Simulation summary

We ran r²SCAN+rVV10 on C2H6 on CH3-passivated amorphous SiO2 with 4.1 Si-bound CH3 groups per square nanometre (intact molecule, surface coverage 0.69 nm^-2) (remark: one small patch, and a learned potential made the glass) and found that its substrate deformation energy E_def,sub is 0.00 eV, its E(adsorbate in adsorbed geometry) − E(relaxed free adsorbate) is 0.00 eV, its interaction energy of the strained adsorbate and surface in the distortion/interaction analysis is -0.31 eV and its ΔEc,nl on adsorption (nonlocal dispersion term) is -0.21 eV.